Crystal & Case & Method & Remark & Reaction enthalpy at 298 K [eV] \\
\hline
reaction Ni(tmeda)Cl2(g) + SiH(CH3)3(g) → Ni(s) + SiCl2(g) + 7/2 C2H2(g) + 2 HCN(g) + 17/2 H2(g) & tmeda: tetramethylethylenediamine & ωB97M(2) with measured sublimation enthalpies & the same calculation in ωB97M-V missed its lab check & 15.01 \\
reaction 4 Zn(C2H5)2(g) + WOF4(g) → W(s) + 4 Zn(C2H5)F(g) + 7/2 C2H4(g) + CO(g) + 3 H2(g) & - & ωB97M(2) with measured sublimation enthalpies & the same calculation in ωB97M-V missed its lab check & 4.19 \\